According to optB88-vdW, SnPbSi6 (R3m) (-1% biaxial strain in the (0001) plane) has an energy relative to the unstrained cell of 2.356 meV/atom and a mean in-plane stress, positive in tension of -1.591 GPa.
At the CHGNet 0.3.0 (machine-learned potential) level, TaOS (Cmmm) shows a lowest optical phonon at the zone centre (negative if imaginary) of -69.34 cm⁻¹.
According to SevenNet-0 (machine-learned potential), Ba2MgS3 (P-6) has a formation energy of -1.63 eV per atom.
At the GGA-PBEsol level, Ti4AlN3 (P63/mmc) shows a formation energy of -1.66 eV per atom.
At the rev-vdW-DF2 level, ordered Sn0.5Ge0.5S2 (P-3m1) (applied [11-20]–[0001] shear of +3.38%) (remark: doubtful) shows a hole mass (harmonic mean over directions) of 1.002 m_e.
According to GGA-PBEsol, L12 AgAu3 has a density of 17.22 g/cm³, a mean distance to the nearest neighbour of 2.877 Å, a lattice constant a of 4.069 Å and a mean distance from the Ag site to its 12 nearest neighbours of 2.877 Å.
At the GW (G0W0 from PBE) level, ScInN2 (P4/mmm) (-2% uniaxial strain along [110]) shows a calculated smallest direct gap of 1.544 eV.
According to LDA+SOC, PbSnSeTe (R3m) (-3.6% equibiaxial strain in (0001)) has a calculated band gap of 0.00 eV.
At the GGA-PBE level, a two-dimensional (2D) nanosheet of ordered Hf0.5Ti0.5SeTe (uniaxially strained in-plane by +2.4%, normal to a shortest lattice vector, remaining dimensions unchanged) shows a mean distance to the nearest neighbour of 2.689 Å, a height between the outermost atoms of 3.600 Å, a shortest distance from Ti to its first shell of neighbours of 2.619 Å and a longest distance from Ti to its first shell of neighbours of 2.802 Å.
At the GGA-PBEsol level, rhombohedral BaTiO3 shows an energy relative to the P4mm structure of -1.34 meV/atom.
According to MACE-MPA-0 (machine-learned potential), ordered InP0.5Sb0.5 (P3m1) (-0.5% equibiaxial strain in (11-20)) has a volume of 31.0 Å³ per atom.
At the PET-OMat-S (machine-learned potential) level, RuCuAl2 (Amm2) shows a lowest optical phonon at the zone centre (negative if imaginary) of 95.50 cm⁻¹.
According to r²SCAN, Hf4WSi5 (R-3m) (external pressure of 6 GPa) has a density of states within about 0.2 eV of the Fermi level of 0.220 states/eV per atom.
At the revPBE+D3(BJ) level, SiO2 (Imma) (+1.6% equibiaxial strain in (100), other strain components zero) shows a calculated band gap of 5.39 eV. When unstrained SiO2 (amorphous, fused silica) is measured, the band gap is 9.0 eV (298 K).
According to optB88-vdW, InBGaAl2N5 (R3m) has a hole mass (harmonic mean over directions) of 0.670 m_e.
At the GGA-PBE level, LaNiAg (P-62m) shows a density of states within about 0.2 eV of the Fermi level of 0.574 states/eV per atom.